Computed values

Crystal & System & Functional & Remark & Interlayer separation Δz between cation planes 1 and 2 (plane 1 at the surface, two-face average) [Å] & Interlayer separation Δz between cation planes 2 and 3 (plane 1 at the surface, two-face average) [Å] & Interlayer separation Δz between cation planes 3 and 4 (plane 1 at the surface, two-face average) [Å] & Interlayer separation Δz between cation planes 4 and 5 (plane 1 at the surface, two-face average) [Å] \\
\hline
a free-standing (-101) film of 8 cation layers cut from monoclinic (P21/c) HfO2 & with 3 HCl taken up on each face per 35 Å² cell & r2SCAN+rVV10 & not checked against measurements & 1.877 & 2.019 & 1.976 & 1.973 \\